Calculated properties

Compound  Case  Theory  Remark  C_Q (e²qQ/h) of ⁶⁷Zn [MHz]
melt-quenched amorphous InGaZnO4 (quench rate 3 K/ps)  Zn atom (bonded to 4 O; 3.77 Å from the defect) at interstitial H (charge -1; as a hydroxyl; nearest metals Ga at 2.4 Å, Zn at 2.5 Å, Zn at 2.9 Å, Zn at 2.9 Å and Ga at 3.1 Å)  LAK on r2SCAN geometries  such values missed their lab check; a learned potential made the glass; metals trap two of the electrons, and in HSE06 such forms are almost never as stable as charge +1  -23.9